crystal	symmetry	case	functional	remark	result
AuCo2Sn	P-6m2	Pd substituting for Au, 25% Pd	LDA	-	density of states within about 0.4 eV of the Fermi level 1.163 states/eV per atom; spin polarisation near the Fermi level -60.65 %; net spin moment of the cell 9.838 μB; largest spin moment on one atom 1.235 μB
SiGe	#45	-	rVV10	-	density of states within about 0.4 eV of the Fermi level 0.146 states/eV per atom
Mg$_2$Sn	#189	-	PBE	-	density of states within about 0.4 eV of the Fermi level 0.465 states/eV per atom
MoSi	P213	Ga substituting for Si, 25% Ga	WC	doubtful: the average over energy may be far from the value at the Fermi level itself, and can even change the other way	density of states within about 0.4 eV of the Fermi level 0.606 states/eV per atom